Simulation summary

Cs2KInCl4 (space group P2/m) by DFT (r2SCAN) → mean distance from Cl to its 6 nearest neighbours 3.338 Å
Rb<sub>2</sub>I<sub>2</sub>BrCl (space group Cm, monoclinic), 1 + 1 superlattice by DFT (r2SCAN) → mean distance from Cl to its 6 nearest neighbours 3.331 Å, mean distance from Br to its 6 nearest neighbours 3.358 Å
KNa2TlBr2Cl2 (space group P2/m) by hybrid DFT (HSE06) → mean distance from Cl to its 6 nearest neighbours 3.112 Å, mean distance from Br to its 6 nearest neighbours 3.113 Å
sodium gallium chloride Na<sub>4</sub>GaCl<sub>5</sub> (space group C2/m, monoclinic) by DFT (r2SCAN) → mean distance from Cl to its 6 nearest neighbours 2.856 Å